## tetragonal LaAu₃In₄ (P4/mmm, #123), Pd dopant on an Au site (5-fold site), 1 in every 12 substituted
HSE06 results
density of states within about 0.4 eV of the Fermi level: 0.369 states/eV per atom

## monoclinic Sc₈P₃S₄ (C2/m, #12)
r2SCAN+rVV10 results
density of states within about 0.4 eV of the Fermi level: 0.397 states/eV per atom